{"compound": "adsorbate-free Ag(111)", "system": "reaction CoCp(CO)2 → Co(C5H5)(CO)* + CO* (dissociative adsorption), 1.15 nm² supercell", "method": "r2SCAN+rVV10", "Bader atomic charge Q(Co) of the reacting atom in the transition-state structure [e]": 0.62, "Bader atomic charge Q(C) of the reacting atom in the transition-state structure [e]": 1.03}